Calculated properties

HSE06 predicts that the silver nickel gallium telluride Ag$_{2}$NiGa$_{2}$Te$_{5}$ [C2] has a magnetic moment per atom of 0.00 Bohr magnetons per atom.

r2SCAN predicts that pyrochlore TlTaO$_{3}$ has a calculated density of 9.49 g/cm³, an energy above the lowest-energy combination of other phases of -58 meV atom⁻¹ and an E$_{coh}$ of 6.16 eV/atom.

r2SCAN+U+rVV10 predicts that WOF$_{6}$ [Cm] has a calculated smallest direct gap of 3.19 eV.

r2SCAN+rVV10, for the best-conducting or the mean polarisation gives the yttrium bismuth magnesium selenide Y$_{3}$BiMgSe$_{3}$ [Pm$\bar{3}$m] (remark: above a zero of ε1 at 1.84 eV that is too damped to count) an energy of the lowest-lying plasmon mode for the most conducting or the mean polarization of 15.70 eV.

r2SCAN gives the iridium osmium oxide IrOs$_{2}$O$_{6}$ [P4$_{2}$/mnm] a magnetic moment per atom of 0.00 Bohr magnetons per atom.

r2SCAN, for the best-conducting or the mean polarisation gives the Ta-Mn compound TaMn$_{2}$ [Fd$\bar{3}$m] (remark: above a zero of ε1 at 0.54 eV that is too damped to count) an energy of the lowest-lying plasmon mode for the most conducting or the mean polarization of 21.15 eV.

r2SCAN gives ordered NiGe$_{0.25}$Si$_{1.75}$ [P$\bar{4}$3m] a magnetic moment per atom of 0.00 Bohr magnetons per atom.

r2SCAN+rVV10 gives ordered Mg$_{0.75}$Hg$_{0.25}$Te [P$\bar{4}$m2] an enthalpy of formation of -0.80 eV/atom.

r2SCAN+rVV10 predicts that Ca2Pb3Si3O11 [P-6] has a bulk modulus B of 50 GPa.

the bands' velocities (r2SCAN, with PBEsol's spin-orbit correction) gives the W-Ru compound WRu$_{7}$ [P$\bar{6}$m2] a plasma frequency (r2SCAN, with any SOC correction) of 5.76 eV.

r2SCAN predicts that the (101) surface of CuBe2AlSe4 [I-4] has a γ$_{surf}$ of 0.79 J/m^2.

r2SCAN gives the copper hafnium tantalum oxide Cu$_{3}$HfTa$_{3}$O$_{11}$ [C2/c] a bulk modulus B of 206 GPa.